Simulation summary

## the reaction Al(C2H5)3* → Al(C2H5)2* + C2H5* on Al/Co-terminated CoAl(110) precovered with 4.4 Cl per nm², 0.91 nm² cell
harmonic transition-state theory on r2SCAN+rVV10//rev-vdW-DF2 results
remark: the same calculation in rev-vdW-DF2 missed its lab check on clean surfaces' barriers; the saddle has no imaginary mode on a rigid slab; the layer rearranges into a higher form than its reference, and a lower one may exist; the slab's lower magnetic state isn't used; may be too fast, as any rise to the separated fragments isn't counted
base-10 logarithm of the reaction probability per incident gas molecule at 300 °C, if not blocked by the layer: -1.0

## amorphous InGaZnO_x (In/Ga/Zn molar ratio 1/2/1), O atom (bonded to 1 In, 2 Ga and 1 Zn; 3.46 Å from the defect) at interstitial H (charge +1; as a hydroxyl; nearest metals In at 2.6 Å, Zn at 2.7 Å, In at 2.8 Å, Zn at 2.9 Å and In at 3.0 Å)
r²SCAN results
remark: not checked against measurements; a learned potential made the glass; without the cell's charged background, about 0.2 eV higher per unit of positive charge; with the core hole its sign may differ
initial-state oxygen 1s core-electron binding energy minus its mean value in the film without defects: -0.10 eV
ΔEB(O 1s, initial state) with respect to the same site in the defect-free cell: -0.06 eV

## thermal ALD of rhodium on Rh(100) from (acetylacetonato)(1,5-cyclooctadiene)rhodium and H₂O, doses: 10 Pa for 2 s then 100 Pa for 10 s, with 5 s purges, acac: acetylacetonate, cod: 1,5-cyclooctadiene
a mean-field microkinetic model on RPBE//rev-vdW-DF2 (worse than guessing on published processes) results
remark: this model missed its lab check; the model has no sink for the precursor's carbon, so any that stays limits growth; saturation is unsure, as dense layers rebuild the surface; no growth of Rh; that may be false, as this functional puts deposition too far uphill
net Rh growth per cycle at 100 °C: 0.00 atoms/nm²
net Rh growth per cycle at 200 °C: 0.00 atoms/nm²
net Rh growth per cycle at 300 °C: 0.023 atoms/nm²
net Rh growth per cycle at 400 °C: 0.028 atoms/nm²

## GaN(10-10), with one NH2 on each top Ga and one H on each top N, reaction N-H* + SiH3(NiPr2) → N-SiH3* + HNiPr2 (first ligand exchange), 0.99 nm² cell
transition-state theory on HSE06-D3(BJ)//r2SCAN+rVV10 results
remark: r2SCAN+rVV10 missed its lab check on barriers; a higher saddle may lie on the way
log10(k/s⁻¹) from the adsorbed state at 100 °C: 0.5
log10(k/s⁻¹) from the adsorbed state at 200 °C: 2.8
log10(k/s⁻¹) from the adsorbed state at 300 °C: 4.3
log10(k/s⁻¹) from the adsorbed state at 400 °C: 5.3

## diamond cubic elemental silicon, substitutional S atom complexed with a substitutional In atom (S_{Si}–In_{Si}), 0 charge state, S = 1/2, near-C3v symmetry
HSE results
remark: probably depends on the cell's size
total spin population on the In atoms: 0.02 electrons
total spin population on the S atoms: 0.04 electrons
total spin population on the Si atoms: 0.94 electrons

## the reaction AlH2(dmap)* → AlH2* + dmap* on Al-terminated Ni2Al3(10-11), dmap: 1-dimethylamino-2-propoxide
r2SCAN+rVV10//rev-vdW-DF2 results
remark: the same calculation in rev-vdW-DF2 missed its lab check; the surface itself rearranges; the barrier may be too low, as DFT didn't follow the whole path; DFT didn't follow the whole path
reaction barrier measured from the adsorbed reactant: 1.66 eV
transition-state energy referenced to the vapour-phase reactant: -1.25 eV

## P21/c monoclinic phase of Hf₀.₅Zr₀.₅O₂ with Ba dopants at 3.12% of cation sites and charge-neutralizing O vacancies at 1.56% of sites, on a (001) polar-phase template at -3% epitaxial strain, in its own energetically favored orientation, one Zr₁₆Hf₁₅BaO₆₃ quasirandom configuration
HSE06 on r2SCAN+rVV10 geometries results
remark: not checked against measurements
total energy relative to the ferroelectric orthorhombic (Pca2_1) film: -36.7 meV per formula unit

## c-boron nitride, B-site Mn (Mn_{B}), net magnetization 1 μB (q = +1), 2 μB (q = 0), metastable geometry for q = 0
DD-r2SCAN results
remark: a lower electronic state was found; such values missed their lab check
vertical emission energy for recombination of a conduction band electron with the defect in charge state +1: 3.46 eV
vertical photoionization energy for electron emission from charge state 0: 4.89 eV
vertical emission energy for radiative hole capture at charge state 0: 1.79 eV
vertical valence-band-to-defect transition energy, initial charge +1: 3.21 eV

## Zr(NEtMe)4 adsorbed on bare TiN(111), ending in Ti, molecular adsorption, coverage 0.68 nm⁻²
r2SCAN+rVV10 results
remark: this method missed its lab check; the slab's magnetism is unchecked; the slab's magnetism is probably much exaggerated; at best metastable, as a reacted form is lower in r2SCAN+rVV10
adsorption energy, defined as E(adsorbate/surface) − E(surface) − E(free adsorbate): -3.52 eV

## BP (boron monophosphide) (space group F-43m), cleavage on the (111) plane, cleaved between atomic layers 1.96 Å apart, one surface B-terminated and the other P-terminated
r2SCAN+rVV10 on r2SCAN geometries results
remark: not checked against measurements
critical stress σc for rigid cleavage, estimated at the r²SCAN peak-stress opening: 40.2 GPa

## iron adatom on gold (111)
GGA-PBEsol results
remark: the same calculation in r2SCAN+rVV10 missed its lab check on metal adatoms
adsorption energy referenced to the isolated gas-phase atom (negative if bound): -3.399 eV

## β-Si3N4(0001) with 6.0 NH2 and 6.0 NH per nm², reaction N-H* + N-Zr(NMe2)3* → (N)2Zr(NMe2)2* + HNMe2 (later ligand exchange; following N-H* + Zr(NMe2)4 → N-Zr(NMe2)3* + HNMe2; the grafted Zr is bonded to one NH and one NH2 of the surface), 1.50 nm² cell
transition-state theory on rev-vdW-DF2//r2SCAN+rVV10 results
remark: r2SCAN+rVV10 missed its lab check on barriers; may be largely strain
barrier-crossing rate constant at 100 °C expressed as log10(k/s⁻¹): 6.1
barrier-crossing rate constant at 200 °C expressed as log10(k/s⁻¹): 7.5
barrier-crossing rate constant at 300 °C expressed as log10(k/s⁻¹): 8.5
barrier-crossing rate constant at 400 °C expressed as log10(k/s⁻¹): 9.2

## GaAlSb₂ (space group P-4m2), Al-site Si (Si_{Al}), alloy with an ordered atomic arrangement
DD-RSH-CAM + a hydrogenic model with r2SCAN's band mass results
remark: spin-orbit coupling matters here, and is left out; not converged with the cell's size; this method missed its lab check
(+/0) defect level above the top of the valence band: 1.15 eV
(+/0) defect level below the bottom of the conduction band: 0.01 eV

## pristine (10-10) face of AlN, ordered monolayer of the carboxylic acid C12H24O2 (R-COOH → RCOO* + H*, R = undecyl, H* on a surface anion), areal density 2.59 nm⁻², 2-molecule supercell
r2SCAN+rVV10 on rev-vdW-DF2 geometries results
remark: not checked against measurements
grafting energy per molecule from the vapour onto the ungrafted surface (favourable when negative): -5.57 eV

## N_Si + H near the SiO₂/Si(001) interface (model 3), 0.8 Å deep in a-SiO₂, measured from interface 1
r²SCAN results
remark: one site in one model; this method missed its lab check
d(N-H), q = 0: 1.019 Å
harmonic N–H stretching wavenumber in charge state 0: 3346 cm-1
N-H stretching-mode wavenumber including anharmonicity, charge state 0: 3127 cm-1
harmonic ν(N-D) at q = 0: 2445 cm-1
anharmonically corrected N-D stretch wavenumber for charge state 0: 2329 cm-1

## oxygen-deficient, yttrium-doped HfO₂ in the polar Pca21 structure (compensating vacancies on 3.12% of O sites, dopants on 12.5% of cation sites and filling adjacent cation layers one by one along the c axis), Hf₂₈Y₄O₆₂ cell at zero stress, coherent polarization reversal along the Pbcm pathway, O ions moving across the cation planes
GGA-PBEsol results
remark: the same calculation in r2SCAN+rVV10 missed its lab check; a more distorted form of the stress-free polar phase is lower; includes an atom's hop to another site; real films switch at far lower fields
intrinsic switching field from the maximum slope of the energy path, forward: 20.8 MV/cm
theoretical intrinsic coercivity from the steepest slope of the polarization-reversal path, backward: 21.1 MV/cm